First-principles data

DFT-r2SCAN run on gamma-trititanium pentaoxide, Cr-for-Ti substitution (site 2 of 2), 1 of 12 replaced finished: net spin moment of the cell = 0.028 μB, largest spin moment on one atom = 2.471 μB